When V substituting for Y (site 2 of 2) in YSi3 in I4/mmm (1 in 8) is calculated with v2-sregTM (remark: doubtful: the run may have ended in a false, metastable or unconverged electronic or spin state), the density of states within about 0.4 eV of the Fermi level is 0.434 states/eV per atom, the spin polarisation near the Fermi level is 0.42 %, the net spin moment of the cell is 0.170 μB and the largest spin moment on one atom is 0.008 μB.
When TaMoN2 in P-6m2 is calculated with GGA-PBEsol, the elastic constant C33 is 831.6 GPa, the elastic constant C44 is 290.2 GPa, the Poisson's ratio (Hill average) is 0.231, the longitudinal speed of sound in a polycrystal is 7.418 km/s, the transverse speed of sound in a polycrystal is 4.388 km/s and the elastic Debye temperature is 667.4 K.